Crystal  Space group  System  Method  Remark  Result
amorphous In-Ga-Zn-O (In:Ga:Zn = 3:2:1)  -  In atom (neighbours O at 2.11, 2.12, 2.12 and 2.18 Å; nearest metal In at 3.17 Å; 3.79 Å from the defect) at an O vacancy holding one H (charge 0; as H on metal; the missing O was bonded to 1 In, 1 Ga and 1 Zn; nearest metals Zn at 1.9 Å, Ga at 1.9 Å, In at 2.2 Å, Ga at 3.3 Å and Ga at 3.8 Å)  LAK on r2SCAN geometries  a learned potential made the glass; this form is never the stable one in HSE06  net s spin on the atom (in its PAW sphere) 0.062 electrons; net p spin on the atom (in its PAW sphere) 0.044 electrons; net d spin on the atom (in its PAW sphere) 0.008 electrons
substitutional N at the O site in low-density amorphous InGaZnO4 (ρ = 5.24 g/cm³)  -  at an O site originally bonded to Zn at 2.00 Å, In at 2.04 Å, In at 2.05 Å  DD-PBE0  a learned potential made the glass; not checked against measurements, and a related check on crystals missed; one site in one model  reaction energy of filling the O vacancy (negative if favourable) (from ½N2, charge 0 when empty and -1 when filled, Fermi level at the conduction band minimum) 0.35 eV; reaction energy of filling the O vacancy (negative if favourable) (from ½N2, charge +2 when empty and -1 when filled, Fermi level at the conduction band minimum) -0.91 eV
La in place of Hf at the 180° domain wall on (010) in polar orthorhombic (Pca21) HfO2  -  with the tetragonal pattern kept and the polar layers in register, charge -1, defect at (0, 0, 0) of the non-polar parent's cell, one defect per 53 Å² of wall, wall moving with oxygen staying in its cation tetrahedron  r2SCAN on r2SCAN+rVV10 geometries  not checked against measurements; uncorrected for its images' field, which can attract the wall  barrier for the wall to step through the defect (easier direction) 0.075 eV; barrier for the wall to step through the defect (harder direction) 0.456 eV; highest overall climb for the wall to pass the defect (easier direction) 0.528 eV; highest overall climb for the wall to pass the defect (harder direction) 0.651 eV
In2O3 with an amorphous structure  -  O atom (bonded to 3 In; 3.78 Å from the defect) at interstitial H (charge +1; as a hydroxyl; nearest metals In at 2.6 Å, In at 2.8 Å, In at 2.9 Å, In at 3.2 Å and In at 3.3 Å)  r2SCAN meta-GGA  not checked against measurements; a learned potential made the glass; without the cell's charged background, about 0.2 eV higher per unit of positive charge; with the core hole its sign may differ  initial-state O 1s binding-energy shift (relative to its element's mean in the defect-free film) -0.25 eV; initial-state O 1s binding-energy shift (relative to the same atom without the defect) 0.31 eV
acetic acid adsorbed on Si(100)-(2×1), with one F on each dimer atom  -  coverage 0.85 per nm², intact  RPBE-D3//r2SCAN+rVV10  not checked against measurements; at best metastable, as a reacted form is lower in r2SCAN+rVV10  adsorption energy (negative if bound) -0.51 eV
film of HfO2 on SiO2-covered Si(001)  -  O atom (bonded to 2 Si at 1.65 to 1.66 Å with an angle of 137°; 2.4 Å from the defect's centre; 0.1 Å into the Si from the Si/SiO2 interface at the channel's upper face) at a Si dangling bond (backed by two Si and one O) with added Br (charge 0; 0.2 Å into the Si from the Si/SiO2 interface at the channel's upper face) in a stack  r2SCAN ΔSCF on HSE06 geometries  atoms' shifts narrowly missed their lab check; one small model of the interface; includes this model's interface dipole  core-level O 1s binding-energy shift (relative to the mean line inside the amorphous SiO2 on the channel's upper face without the defect) -0.83 eV
gaseous HfF4(NMe3)  -  -  PBE0-D3(BJ)  -  dipole moment 5.60 D; HOMO energy -8.64 eV; computed HOMO-LUMO gap 8.16 eV; zero-point energy 345.8 kJ/mol; standard entropy at 298 K 453 J/(mol K); harmonic wavenumber of the strongest infrared band 616 cm-1
C in place of one Ni atom in the top plane of the Ni-terminated δ-Ni2Si(100) surface  -  axes b < a < c, C relaxes off the site  rev-vdW-DF2  this method missed its lab check on pure metals; the clean slab may be magnetic  substitution energy (C taken from gaseous CH4 minus 2 H2, Ni returned to ferromagnetic solid Ni) 3.01 eV
α-quartz silica  -  N atom occupying an O lattice site (N_{O}), charge +1, spin 1, about C1 symmetry, nucleus: O with 2 Si at 1.58 to 1.63 Å, 2.66 Å from the atom with the most spin  HSE06 hybrid DFT  HSE06, which gave the structure, may spread the hole too far  isotropic ¹⁷O hyperfine coupling a -3.63 MHz; axial ¹⁷O hyperfine coupling b (A∥ = a + 2b) -2.43 MHz; quadrupole coupling eQVzz/h of ¹⁷O -5.03 MHz; field-gradient asymmetry η 0.21; net spin on the atom (in its Voronoi cell) 0.028 electrons; net s spin on the atom (in its PAW sphere) 0.001 electrons
gaseous IrCp(CO)(CNMe)  -  name: carbonyl(cyclopentadienyl)(methyl isocyanide)iridium  binary-encounter-Bethe (BEB) theory on Hartree-Fock orbitals with an ωB97M-V threshold  not checked against measurements; Hartree-Fock's electronic state may differ from DFT's  peak total electron-impact ionization cross section 25.5 Å²; electron energy at the peak of the ionization cross section 77 eV
aluminum (Al)  No. 225  complex of substitutional Si_Al with off-centre F_Al, 108-site supercell, 3.23 Å apart, on lattice sites 2.82 Å apart, sharing 1 host neighbour, F beside 3 Al  r2SCAN meta-GGA  -  change in the relaxation volume on pairing -0.4 Å³; largest displacement of a host atom 0.17 Å; Bader charge of Si -1.64 e; shortest Si-Al distance 2.75 Å; displacement of Si off the lattice site 0.06 Å; Bader charge of F -1.04 e
protonolysis reaction SiH2Cl2(g) + H2O2(g) → SiH2ClOOH(g) + HCl(g)  -  -  PBE0-D3(BJ)//ωB97X-D3(BJ)  -  reaction enthalpy at 298 K 6.2 kJ/mol